DFT results

Within DFT-HSE06, Gd incorporated on the Zr sublattice in ordered Hf0.5Zr0.5O2 [Cmmm, orthorhombic] is found to have a Δr(Gd) from the lattice site, q = +1 of 0.08 Å.